Calculated properties

Gd2Si2O7 [P21/c]; r²SCAN+U, at the excited state's structure; energy gap from the Ce³⁺ 5d level up to the bottom of the conduction band 0.97 eV